crystal; method; elastic Debye temperature [K]; experiment
rock-salt cadmium sulfide; PBEsol; 310.0; CdS (P63mc): Debye temperature = 210 K (300 K)